Computed values

With DFT-LDA, we obtain for La/K co-doped perovskite SrHfO3 (1 La_Sr + 1 K_Sr per 8 f.u.) (lowest-energy configuration found, zero stress, space group Pm, pseudocubic axes a ≤ b ≤ c, single-domain response at 0 K and constant strain) (remark: the same calculation in r2SCAN+rVV10 missed its lab check) a directionally averaged static relative permittivity ε_r of 27.6, a static dielectric constant ε_0 in the a direction of 28.0, a static ε_r along b of 29.0 and a static permittivity ε_c of 25.7.
Calculations on polar o-Hf0.5Zr0.5O2 co-doped on the cation sublattice with La (9.38%) and V (9.38%) (no applied stress, one SQS realization with cell contents Hf13Zr13La3V3O64) with r2SCAN+rVV10 (remark: the polar phase is strongly distorted) yield a tr(ε^S)/3 (static, relative) of 31.7, a static dielectric constant along the long a axis at fixed strain of 22.8, a b-axis static k value at fixed strain of 32.0 and a low-frequency dielectric constant along [001], the polar axis, at constant strain of 40.3.
With GGA-PBEsol, we obtain for the perovskite compound PbTiO3 ((111) thin film under 0% biaxial strain, SG Cm, pseudocubic a ≤ b ≤ c, monodomain at 0 K, strain held fixed) (remark: the same calculation in r2SCAN+rVV10 missed its lab check; the cell is polar, so this may be a frozen ferroelectric's response) a directionally averaged static relative permittivity ε_r of 282, a static dielectric constant ε_s normal to the film plane of 222, a static dielectric constant ε_0 in the a direction of 408, a static ε_r along b of 408 and a static permittivity ε_c of 32.3.
Calculations on polar orthorhombic (Pca21) ZrO2 with Al on 3.12% of the cation sites and H on 1.56% of the anion sites (stress-free, one quasi-random Zr31AlO63H cell) with r2SCAN meta-GGA yield a tr(ε^S)/3 (static, relative) of 25.8, a static dielectric constant along the long a axis at fixed strain of 21.5, a b-axis static k value at fixed strain of 27.9 and a low-frequency dielectric constant along [001], the polar axis, at constant strain of 28.0.
With DFT-LDA, we obtain for Pr-doped tetragonal (P42/nmc) ZrO2 with Pr on 18.8% of cation sites and compensating vacancies on 4.69% of O sites (no applied stress, one SQS realization with cell contents Zr26Pr6O61) (remark: the same calculation in r2SCAN+rVV10 missed its lab check; the tetragonal cell is distorted, and is tetragonal only on average; nearer to cubic than to tetragonal) a tr(ε^S)/3 (static, relative) of 31.6, a lowest principal low-frequency permittivity at constant strain, electronic plus ionic of 28.4, an intermediate principal static κ at fixed strain of 32.0 and a highest principal component of the static clamped-strain permittivity of 34.5.
Calculations on perovskite SrZrO3 with 1 Sr vacancy and 1 O vacancy in 8 formula units (lowest arrangement found, stress-free, space group Pm, pseudocubic axes a ≤ b ≤ c, single domain at 0 K and fixed strain) with r2SCAN+rVV10 with PBEsol's Born charges and ε∞ (remark: this method missed its lab check) yield a directionally averaged static relative permittivity ε_r of 29.2, a static dielectric constant ε_0 in the a direction of 29.0, a static ε_r along b of 28.2 and a static permittivity ε_c of 30.5.
Calculations on tetragonal (P42/nmc) ZrO2 with Si on 3.12% of the cation sites and Ce on 3.12% of the cation sites (stress-free, one quasi-random Zr30SiCeO64 cell) with HSE06 hybrid DFT (remark: the same calculation in r2SCAN+rVV10 missed its lab check) yield a tr(ε^S)/3 (static, relative) of 45.5, a lowest principal low-frequency permittivity at constant strain, electronic plus ionic of 20.6, an intermediate principal static κ at fixed strain of 56.3 and a highest principal component of the static clamped-strain permittivity of 59.5.
With GGA-PBEsol, we obtain for monoclinic ZrO2 of space group P21/c doped with Sc at a 6.25% cation-site fraction and H at a 3.12% anion-site fraction (no applied stress, one SQS realization with cell contents Zr30Sc2O62H2) a tr(ε^S)/3 (static, relative) of 19.9, a lowest principal low-frequency permittivity at constant strain, electronic plus ionic of 16.7, an intermediate principal static κ at fixed strain of 20.9 and a highest principal component of the static clamped-strain permittivity of 22.3.
With HSE06 hybrid DFT, we obtain for polar orthorhombic (Pca21) ZrO2 with Sc on 12.5% of the cation sites and W on 6.25% of the cation sites (stress-free, one quasi-random Zr26Sc4W2O64 cell) a tr(ε^S)/3 (static, relative) of 26.4, a static dielectric constant along the long a axis at fixed strain of 21.0, a b-axis static k value at fixed strain of 29.1 and a low-frequency dielectric constant along [001], the polar axis, at constant strain of 29.1.
With r2SCAN+rVV10, we obtain for Pca21-phase Hf0.5Zr0.5O2 doped with 6.25% La and 6.25% Y (cation-site basis) and containing 3.12% compensating O vacancies (O-site basis) (no applied stress, one SQS realization with cell contents Hf14Zr14La2Y2O62) a tr(ε^S)/3 (static, relative) of 24.2, a static dielectric constant along the long a axis at fixed strain of 21.2, a b-axis static k value at fixed strain of 24.8 and a low-frequency dielectric constant along [001], the polar axis, at constant strain of 26.5.
Calculations on HfO2 in the tetragonal P42/nmc phase with 3.12% calcium and 3.12% tungsten substitution on the cation sublattice (no applied stress, one SQS realization with cell contents Hf30CaWO64) with GGA-PBEsol (remark: the same calculation in r2SCAN+rVV10 missed its lab check; the tetragonal cell is distorted, and is tetragonal only on average; linear only in small fields) yield a tr(ε^S)/3 (static, relative) of 65.0, a lowest principal low-frequency permittivity at constant strain, electronic plus ionic of 20.7, an intermediate principal static κ at fixed strain of 46.3 and a highest principal component of the static clamped-strain permittivity of 127.9.
Calculations on Sn-doped m-ZrO2 (P21/c), 6.25 cat% Sn (epitaxially strained to the (001) plane of the polar phase at +2% biaxial strain, in its own lowest-energy orientation, single Zr30Sn2O64 SQS) with GGA-PBEsol (remark: not checked against measurements) yield a tr(ε^S)/3 (static, relative) of 20.4, a static out-of-plane κ at fixed strain, long and twofold axes in the film plane of 23.3, an orientationally averaged ε_∞ of 5.26, a lowest principal low-frequency permittivity at constant strain, electronic plus ionic of 17.0, an intermediate principal static κ at fixed strain of 20.8 and a highest principal component of the static clamped-strain permittivity of 23.3.
Calculations on polar orthorhombic (Pca21) Hf0.5Zr0.5O2 with C on 1.56% of the anion sites and compensating vacancies on 1.56% of the O sites (no applied stress, one SQS realization with cell contents Hf16Zr16CO62) with GGA-PBEsol yield a tr(ε^S)/3 (static, relative) of 26.1, a static dielectric constant along the long a axis at fixed strain of 21.4, a b-axis static k value at fixed strain of 28.8 and a low-frequency dielectric constant along [001], the polar axis, at constant strain of 28.1.
With r2SCAN+rVV10 with PBEsol's Born charges and ε∞, we obtain for perovskite SrTiO3:Ba,Zr (6 Ba_Sr + 6 Zr_Ti per 8 f.u.) (one SQS configuration, stress-free cell, SG Cm, axes ordered a ≤ b ≤ c (pseudocubic), single domain, 0 K, fixed strain) (remark: this method missed its lab check; the cell is polar, so this may be a frozen ferroelectric's response; omits the quantum motion that keeps real SrTiO3 non-polar) a directionally averaged static relative permittivity ε_r of 65.8, a static dielectric constant ε_0 in the a direction of 77.6, a static ε_r along b of 77.6 and a static permittivity ε_c of 42.3.
With r2SCAN+rVV10 with PBEsol's Born charges and ε∞, we obtain for perovskite BaTiO3:Zn (1 Zn_Ba per 8 f.u.) (unstressed P4mm cell, pseudocubic setting a ≤ b ≤ c, monodomain, constant strain, 0 K) (remark: this method missed its lab check; the cell is polar, so this may be a frozen ferroelectric's response) a directionally averaged static relative permittivity ε_r of 128, a static dielectric constant ε_0 in the a direction of 183, a static ε_r along b of 183 and a static permittivity ε_c of 17.7.
Calculations on tetragonal (P42/nmc) HfO2 with Sr on 3.12% of the cation sites and Mo on 3.12% of the cation sites (stress-free, one quasi-random Hf30SrMoO64 cell) with r2SCAN+rVV10 (remark: this method missed its lab check; the tetragonal cell is distorted, and is tetragonal only on average; the cell is held, and may deform if free; linear only in small fields) yield a tr(ε^S)/3 (static, relative) of 43.8, a lowest principal low-frequency permittivity at constant strain, electronic plus ionic of 19.3, an intermediate principal static κ at fixed strain of 44.4 and a highest principal component of the static clamped-strain permittivity of 67.9.
Calculations on a (110)-oriented CaTiO3/CaHfO3 perovskite superlattice (1/1 stacking of cation planes, stress-free, space group P21/c, pseudocubic axes a ≤ b, single domain, 0 K, fixed strain) with GGA-PBEsol (remark: the same calculation in r2SCAN+rVV10 missed its lab check; r2SCAN+rVV10 overestimates undoped CaTiO3's permittivity) yield a directionally averaged static relative permittivity ε_r of 32.8, an out-of-plane static relative permittivity of 35.1, a static dielectric constant ε_0 in the a direction of 35.5, a static ε_r along b of 36.5 and a static permittivity ε_c of 26.5.
With r2SCAN+rVV10, we obtain for polar orthorhombic (Pca21) ZrO2 with Sr on 3.12% of the cation sites, compensating vacancies on 1.56% of the O sites and uncompensated vacancies on 3.12% of the O sites (stress-free, one quasi-random Zr31SrO61 cell) (remark: not checked against measurements) a tr(ε^S)/3 (static, relative) of 26.0, an orientationally averaged ε_∞ of 5.41, a static dielectric constant along the long a axis at fixed strain of 21.9, a b-axis static k value at fixed strain of 26.5 and a low-frequency dielectric constant along [001], the polar axis, at constant strain of 29.7.
Calculations on Ag-doped tetragonal (P42/nmc) Hf0.5Zr0.5O2 with Ag on 6.25% of cation sites and compensating vacancies on 4.69% of O sites (no applied stress, one SQS realization with cell contents Hf15Zr15Ag2O61) with DFT-LDA (remark: the same calculation in r2SCAN+rVV10 missed its lab check; the tetragonal cell is distorted, and is tetragonal only on average) yield a tr(ε^S)/3 (static, relative) of 28.3, a lowest principal low-frequency permittivity at constant strain, electronic plus ionic of 26.1, an intermediate principal static κ at fixed strain of 28.2 and a highest principal component of the static clamped-strain permittivity of 30.5.
With GGA-PBEsol, we obtain for polar o-Hf0.5Zr0.5O2 co-doped on the cation sublattice with Mg (6.25%) and Ta (12.5%) (no applied stress, one SQS realization with cell contents Hf13Zr13Ta4Mg2O64) a tr(ε^S)/3 (static, relative) of 25.0, a static dielectric constant along the long a axis at fixed strain of 22.0, a b-axis static k value at fixed strain of 27.5 and a low-frequency dielectric constant along [001], the polar axis, at constant strain of 25.5.
With r2SCAN+rVV10, we obtain for monoclinic (P21/c) Hf0.5Zr0.5O2 with Ge on 3.12% of the cation sites and Ce on 3.12% of the cation sites (stress-free, one quasi-random Hf15Zr15GeCeO64 cell) a tr(ε^S)/3 (static, relative) of 19.0, a lowest principal low-frequency permittivity at constant strain, electronic plus ionic of 15.9, an intermediate principal static κ at fixed strain of 19.5 and a highest principal component of the static clamped-strain permittivity of 21.7.
With HSE06 hybrid DFT, we obtain for P21/c Hf0.25Zr0.75O2 with 6.25% of the cations replaced by Mg, charge-balanced by O vacancies at 3.12% site concentration (no applied stress, one SQS realization with cell contents Zr23Hf7Mg2O62) a tr(ε^S)/3 (static, relative) of 18.0, a lowest principal low-frequency permittivity at constant strain, electronic plus ionic of 15.8, an intermediate principal static κ at fixed strain of 18.7 and a highest principal component of the static clamped-strain permittivity of 19.5.
Calculations on tetragonal (P42/nmc) HfO2 with Ca on 3.12% of the cation sites, compensating vacancies on 1.56% of the O sites and uncompensated vacancies on 1.56% of the O sites (stress-free, one quasi-random Hf31CaO62 cell) with HSE06 hybrid DFT (remark: the same calculation in r2SCAN+rVV10 missed its lab check; the tetragonal cell is distorted, and is tetragonal only on average) yield a tr(ε^S)/3 (static, relative) of 33.3, a lowest principal low-frequency permittivity at constant strain, electronic plus ionic of 21.9, an intermediate principal static κ at fixed strain of 35.2 and a highest principal component of the static clamped-strain permittivity of 42.9.
With DFT-LDA, we obtain for polar o-Hf0.5Zr0.5O2 co-doped on the cation sublattice with Sc (12.5%) and Mo (6.25%) (no applied stress, one SQS realization with cell contents Hf13Zr13Sc4Mo2O64) a tr(ε^S)/3 (static, relative) of 24.4, a static dielectric constant along the long a axis at fixed strain of 20.8, a b-axis static k value at fixed strain of 26.7 and a low-frequency dielectric constant along [001], the polar axis, at constant strain of 25.6.
With DFT-LDA, we obtain for HfO2 in the tetragonal P42/nmc phase with 12.5% scandium and 6.25% tungsten substitution on the cation sublattice (no applied stress, one SQS realization with cell contents Hf26Sc4W2O64) (remark: the same calculation in r2SCAN+rVV10 missed its lab check; the tetragonal cell is distorted, and is tetragonal only on average) a tr(ε^S)/3 (static, relative) of 31.0, a lowest principal low-frequency permittivity at constant strain, electronic plus ionic of 22.8, an intermediate principal static κ at fixed strain of 33.2 and a highest principal component of the static clamped-strain permittivity of 37.1.
Calculations on the polar Pca2₁ phase of HfO2 with 12.5 cat.% Sc and compensating vacancies on 3.12% of O sites ((001) film, 0% epitaxial strain, one Hf28Sc4O62 SQS supercell) with r2SCAN meta-GGA (remark: not checked against measurements) yield a tr(ε^S)/3 (static, relative) of 22.0, a low-frequency dielectric constant along the growth direction at constant strain of 24.5, an orientationally averaged ε_∞ of 4.64, a static dielectric constant along the long a axis at fixed strain of 19.5, a b-axis static k value at fixed strain of 22.1 and a low-frequency dielectric constant along [001], the polar axis, at constant strain of 24.5.
With GGA-PBEsol, we obtain for a rutile cell of 16 TiO2 formula units in which cerium replaces 1 of the titanium atoms (stress-free, space group Cm, the ideal rutile cell's axes a ≤ b, single domain at 0 K and fixed strain) (remark: the same calculation in r2SCAN+rVV10 missed its lab check; the rutile cell can't hold a distortion that may lower it; a very soft mode makes the permittivity uncertain along one axis; functionals disagree over twofold along one direction; functionals disagree on how polar it is; the cell is polar, so this may be a frozen ferroelectric's response; its symmetry isn't settled; undoped rutile TiO2 comes out much too soft) a directionally averaged static relative permittivity ε_r of 377, a static dielectric constant ε_0 in the a direction of 480, a static ε_r along b of 480 and a static permittivity ε_c of 170.
Calculations on rock-salt MgO with 1 Zr for Mg and 1 Mg vacancy in 16 formula units (lowest arrangement found, stress-free, space group I4/mmm, pseudocubic axes a ≤ b ≤ c, single domain at 0 K and fixed strain) with GGA-PBEsol (remark: the same calculation in r2SCAN+rVV10 missed its lab check; r2SCAN+rVV10 misses the rise in permittivity seen in real (Be,Mg)O films) yield a directionally averaged static relative permittivity ε_r of 12.0, a static dielectric constant ε_0 in the a direction of 11.9, a static ε_r along b of 11.9 and a static permittivity ε_c of 12.2.
Calculations on rock-salt MgO with 1 Al in place of Mg and 1 Li in place of Mg in a 16 f.u. cell (most stable ordering found, relaxed to zero stress, space group I4/mmm, pc axes ordered a ≤ b ≤ c, single domain at 0 K, clamped lattice) with GGA-PBEsol (remark: the same calculation in r2SCAN+rVV10 missed its lab check; r2SCAN+rVV10 misses the rise in permittivity seen in real (Be,Mg)O films) yield a directionally averaged static relative permittivity ε_r of 10.9, a static dielectric constant ε_0 in the a direction of 10.9, a static ε_r along b of 10.9 and a static permittivity ε_c of 10.8.
Calculations on polar orthorhombic (Pca21) HfO2 with Tb on 6.25% of the cation sites and compensating vacancies on 1.56% of the O sites (stress-free, one quasi-random Hf30Tb2O63 cell) with GGA-PBEsol yield a tr(ε^S)/3 (static, relative) of 22.5, a static dielectric constant along the long a axis at fixed strain of 19.9, a b-axis static k value at fixed strain of 24.3 and a low-frequency dielectric constant along [001], the polar axis, at constant strain of 23.2.
Calculations on Ba-doped tetragonal (P42/nmc) Hf0.25Zr0.75O2 with Ba on 3.12% of cation sites and compensating vacancies on 1.56% of O sites (no applied stress, one SQS realization with cell contents Zr24Hf7BaO63) with r2SCAN meta-GGA (remark: the same calculation in r2SCAN+rVV10 missed its lab check; the tetragonal cell is distorted, and is tetragonal only on average) yield a tr(ε^S)/3 (static, relative) of 43.1, a lowest principal low-frequency permittivity at constant strain, electronic plus ionic of 24.1, an intermediate principal static κ at fixed strain of 47.4 and a highest principal component of the static clamped-strain permittivity of 57.7.
With r2SCAN+rVV10 with PBEsol's Born charges and ε∞, we obtain for rutile-phase TiO2 containing 1 Ga and 1 V in place of Ti atoms per 16 formula units (single-domain Cm phase, lowest-energy configuration sampled, clamped at its stress-free lattice, 0 K, parent rutile axes ordered a ≤ b) (remark: this method missed its lab check; the cell is polar, so this may be a frozen ferroelectric's response; undoped rutile TiO2 comes out much too soft) a directionally averaged static relative permittivity ε_r of 172, a static dielectric constant ε_0 in the a direction of 162, a static ε_r along b of 162 and a static permittivity ε_c of 191.